First-principles data

- Heusler HoPd2Sn, (111) slab, top layer a half-occupied layer of Ho, then Pd: r²SCAN scalar surface stress ½ Tr f (positive if tensile) 2.4 N/m